Calculated properties

BaCaSn intermetallic (Pnma, orthorhombic), neutral V<sub>Ca</sub> defect, μ_Ca at the Ca-rich limit | r2SCAN+rVV10 | formation energy: 2.5 eV
Ta<sub>7</sub>Co<sub>6</sub> intermetallic (R-3m, rhombohedral), compare: mixture | PBEsol against the same mixture relaxed again | energy in PBEsol above the mixture of its competing phases: -129 meV per atom
hafnium telluride (HfTe) (P4/nmm, tetragonal) | r2SCAN meta-GGA | density: 9.85 g/cm³ | energy above competing phases: 27 meV/atom | cohesive energy: 5.10 eV/atom | states at Fermi level: 0.60 per eV per atom
Cd4Te3Se (Pmm2) | HSE06 hybrid DFT | calculated least direct gap: 1.39 eV
calcium tin arsenide (Ca<sub>5</sub>Sn<sub>2</sub>As<sub>6</sub>) (Pbam, orthorhombic) | HSE06 hybrid DFT | calculated least direct gap: 0.90 eV
Y6Se5S (C2/m) | r2SCAN meta-GGA | bulk modulus: 80 GPa
SmCoGa<sub>4</sub> intermetallic (Cmcm, orthorhombic) | r2SCAN meta-GGA | shear modulus: 55 GPa | Young's modulus: 139 GPa
Co<sub>3</sub>Al intermetallic (Fm-3m, cubic), (331) facet | r2SCAN meta-GGA | work function: 4.6 eV
Nb<sub>7</sub>Rh intermetallic (R-3m, rhombohedral), (11-20) facet | r2SCAN meta-GGA (remark: on the Nb3Rh side of (11−20), with the saddle 2.33 eV below the gas) | barrier to splitting gaseous N2 in r2SCAN: 0.00 eV
Ca2Zn(PO4)2 (P-1) | r2SCAN meta-GGA | bulk modulus: 75 GPa
Y2GaTe (P63/mmc) | r2SCAN+rVV10 (remark: with most of the surface rearranged) | elongation of the equilibrium shape: 1.99 | flatness of the equilibrium shape: 1 | share of the equilibrium shape on its main form of face: 50 % | mean surface energy of the equilibrium shape: 0.641 J/m² | formation energy of a 5 nm particle: -0.874 eV per atom | sphericity of the equilibrium shape: 0.88
TaGa (P4/mmm), (211) surface | r2SCAN meta-GGA | work function: 4.1 eV
NaCd4As3 (R-3m), (0001) surface | r2SCAN meta-GGA | work function: 2.7 eV
gadolinium iron oxide (Gd<sub>3</sub>FeO<sub>6</sub>) (Cmc2<sub>1</sub>, orthorhombic), (110) facet | band alignment (HSE06, as a correction to r2SCAN) | barrier for electrons from InP by HSE06: 2.65 eV | barrier for holes from InP by HSE06: 0.35 eV | limiting barrier from InP by HSE06 at the most stable face: 0.35 eV
niobium carbide (Nb<sub>5</sub>C<sub>2</sub>) (C2/c, monoclinic), (001) facet | DFT-LDA | work function: 3.8 eV
InMo<sub>7</sub>P<sub>16</sub>O<sub>56</sub> (P-1, triclinic) | r2SCAN+U | density: 3.46 g/cm³ | energy above competing phases: 6 meV/atom
TiV intermetallic (P2<sub>1</sub>/m, monoclinic) | r2SCAN+rVV10 | volume: 16 Å³/atom
Ta11IrSi24 (C2) | r2SCAN meta-GGA | volume: 14 Å³/atom
SrCdSbH (P3m1), (11-20) surface | r2SCAN+rVV10 | ionization potential: 4.7 eV
yavapaiite-type BaGeP<sub>2</sub>O<sub>8</sub> | r2SCAN+rVV10 | density: 4.32 g/cm³ | energy above competing phases: -43 meV/atom | cohesive energy: 5.63 eV/atom
As2Se6S (C2/m), (310) surface | r2SCAN+D4 | work function: 5.4 eV
bismuth scandium oxide (BiScO<sub>4</sub>) (I4<sub>1</sub>md, tetragonal) | r2SCAN+rVV10 | volume: 13 Å³/atom
Bi4As2S3 (P-3m1), Cl on As's site | the study of a defect (r2SCAN+rVV10, against HSE06's band edges) | defect's formation energy in mid-gap, under the growth that favours it: -0.33 eV
AlSiS (R-3m, rhombohedral) | r2SCAN+rVV10 | formation energy: -0.7 eV/atom
titanium tantalum nitride (TiTaN<sub>3</sub>) (Pnma, orthorhombic), (100) facet | r2SCAN meta-GGA | ionization potential: 6.0 eV
Li2MnSi4O10 (P-1) | r2SCAN meta-GGA | largest atomic moment: 4.11 μB | magnetisation: 0.00 T | lead of parallel spins over the best other order: -6 meV per magnetic atom
Ba<sub>8</sub>Pt<sub>5</sub> intermetallic (R-3m, rhombohedral) | r2SCAN meta-GGA | formation energy: -0.8 eV/atom
mercury phosphide (HgP) (C2/m, monoclinic) | r2SCAN meta-GGA | density: 7.73 g/cm³ | energy above competing phases: 89 meV/atom
BaLa7Mg5Nb3O24 (P1) | HSE06 hybrid DFT | density: 6.20 g/cm³ | energy above competing phases: 27 meV/atom
barium hafnium oxide (Ba<sub>3</sub>Hf<sub>2</sub>O<sub>7</sub>) (I4/mmm, tetragonal) | G0W0 from r2SCAN | calculated band gap by G0W0: 5.67 eV
(10-2)-oriented MgAl(HAsO<sub>4</sub>)(AsO<sub>4</sub>)·2H<sub>2</sub>O surface (P2<sub>1</sub>, monoclinic) | r2SCAN+rVV10 | ionization potential: 7.5 eV
alpha-SrSiO<sub>3</sub> (C2/c, monoclinic), H<sub>i</sub> defect | r2SCAN meta-GGA | binding energy of one added H atom: -2.21 eV | volume that one added H atom takes up: 1.0 Å³ | change of the cell's net moment with one H atom added: 1 μB